Calculated properties

When AlH(CH3)2F on Al-terminated RuAl(100) with 13.0 F atoms per nm² preadsorbed (surface cell area 1.07 nm²) is calculated with rev-vdW-DF2 (remark: the surface itself rearranges; the layer rearranges into a higher form than its reference, and a lower one may exist), the d_min(F–Al), adsorbate F to surface Al is 1.82 angstrom, the d_min(H–Al), adsorbate H to surface Al is 1.72 angstrom, the r(Al–C) within the adsorbate is 1.95 angstrom, the r(Al–F) within the adsorbate is 1.88 angstrom and the r(Al–H) within the adsorbate is 1.81 angstrom.
When CF3COOH/α-Al2O3(0001) (clean surface) (molecular adsorption, coverage 0.73 nm⁻²) is calculated with r2SCAN+rVV10 (remark: at best metastable, as a reacted form is lower in r2SCAN+rVV10; a bond of the surface opens), the d_min(F_ads-Al_surf) is 1.90 angstrom, the d_min(O_ads-Al_surf) is 1.77 angstrom, the d_min(C_ads-O_surf) is 1.53 angstrom, the shortest H···O hydrogen-bond distance in O-H···O, adsorbate as donor is 1.61 angstrom, the largest C-O bond length change upon adsorption is 0.156 angstrom and the largest C-F bond length change upon adsorption is 0.151 angstrom.